Task: estimate the DFT (r2SCAN) result for GdCuOTe (P4/nmm).
Answer: V_zz(Gd) 16.4 ×10²¹ V/m², (V_xx − V_yy)/V_zz at the Gd site 0.00, magnitude of the Gd quadrupole coupling constant 503 MHz, frequency of the uppermost Gd NQR line 251 MHz, V_zz(Cu) -0.64 ×10²¹ V/m² and (V_xx − V_yy)/V_zz at the Cu site 0.00

Task: estimate the hybrid DFT (HSE06) result for Nd3InS6 (Pnnm) (remark: 4f levels left out).
Answer: calculated E_g^dir 1.75 eV

Q: What does DFT (r2SCAN) give for Mg2TiRh4Ge (P4/mmm)?
A: The spectral reflectance R(λ) at 450 nm is 51 %, the spectral reflectance R(λ) at 550 nm is 51 %, the spectral reflectance R(λ) at 633 nm is 50 % and the spectral reflectance R(λ) at 650 nm is 50 %.

Task: estimate the DFT (r2SCAN) result for Li3ClF2 (Immm).
Answer: Cl 3p orbital occupancy per atom 5.7, occupied Cl 3p band centre relative to the VBM -1.14 eV, F 2p orbital occupancy per atom 5.8 and occupied F 2p band centre relative to the VBM -3.09 eV

Q: What does DFT (r2SCAN) give for LaIrPdSb2 (P4/nmm)?
A: The absorption cross section per unit volume of a small sphere in water from 400 to 700 nm is 16 μm²/μm³ and the absorption cross section per unit volume of a small sphere in water from 700 to 1350 nm is 9.6 μm²/μm³.

Task: estimate the DFT (r2SCAN) result for Sr2Zn3In4Al (P-4m2).
Answer: PDOS(E_F) of strontium 4d orbitals per eV per atom of Sr 0.36, PDOS(E_F) of zinc 3d orbitals per eV per atom of Zn 0.010, PDOS(E_F) of indium 5s orbitals per eV per atom of In 0.040, PDOS(E_F) of indium 5p orbitals per eV per atom of In 0.43 and PDOS(E_F) of aluminum 3p orbitals per eV per atom of Al 0.19

Task: estimate the DFT (r2SCAN) result for La2Rh2Ga (Cmce).
Answer: Re(ε) at 633 nm 1.7 and imaginary part of the dielectric function at 633 nm 21

Task: estimate the DFT (r2SCAN) result for Ag2Mn3S6 (C2/m).
Answer: Ag local moment -0.06 Bohr magnetons

Q: What does hybrid DFT (HSE06) give for Na5Gd4Si4O16F (I-4)?
A: The calculated VBM–CBM gap is 6.51 eV.

Q: What does r2SCAN+rVV10 give for PbAlCl5 (C2/c)?
A: The electron effective mass along the c axis is 0.40 m_e, the electron m* (∥ b) is 2.5 m_e and the electron effective mass perpendicular to the bc plane is 3.1 m_e.

Task: estimate the r2SCAN + spin-orbit coupling result for C6H15ClN2O (P21).
Answer: r2SCAN E_g w/ SOC 4.97 eV

Task: estimate the DFT (r2SCAN) result for Sc3FeAl3Si2 (P-62m).
Answer: N(E_F) 0.24 per eV per atom